DFT results

MgV2Cl6 (space group C2/m) | DFT (r2SCAN) (remark: not the ground state) | net spin moment: 0.67 μ_B/atom
MoHgInF$_6$ (space group P312), lattice parameters set to MoZnInF$_6$ values | r2SCAN+rVV10 | net spin moment: 0.33 μ_B/atom
NiRhF$_6$ (space group R$\bar{3}$), +1.2% biaxial strain parallel to (0001) | MS0 | net spin moment: 0.38 μ_B/atom
CrC$_2$ (space group P6/mmm), lattice parameters set to CrB$_2$ values | DFT (r2SCAN) | net spin moment: 0.86 μ_B/atom